Simulation summary

interstitial H near the interface of amorphous HfO2 on amorphous InGa3Zn2O8, 3.3 Å into the amorphous InGa3Zn2O8 from interface 2, bonded to 1 O at charge +1, bonded to 1 O at charge -1
functional: HSE06 hybrid DFT
remark: one site in one model; one charge is only metastable; includes a wider rearrangement of the stack; the H stays a proton, with its electrons on the stack's own atoms; not converged with the cell's size; a charge may be bound only by the small cell; its depth differs with its charge; this method missed its lab check
thermodynamic transition level ε(+1/0) relative to the valence band maximum of amorphous InGa$_{3}$Zn$_{2}$O$_{8}$: 4.38 eV
conduction band minimum of amorphous InGa$_{3}$Zn$_{2}$O$_{8}$ minus the (+1/0) charge transition level: -1.52 eV
thermodynamic transition level ε(+1/0) relative to the valence band maximum of amorphous HfO$_{2}$: 4.22 eV
conduction band minimum of amorphous HfO$_{2}$ minus the (+1/0) charge transition level: 1.34 eV

N-decorated O vacancy near the interface of amorphous Al$_{2}$O$_{3}$ on amorphous InGa$_{3}$Zn$_{2}$O$_{8}$, a-InGa$_{3}$Zn$_{2}$O$_{8}$ side of interface 1, d = 1.1 Å
functional: HISS
remark: one site in one model; a metastable level in HSE06; the glass itself may hold the carrier; includes a wider rearrangement of the stack; the same calculation in HSE06 missed its lab check
thermodynamic transition level ε(+2/+1) relative to the valence band maximum of amorphous InGa$_{3}$Zn$_{2}$O$_{8}$: 3.10 eV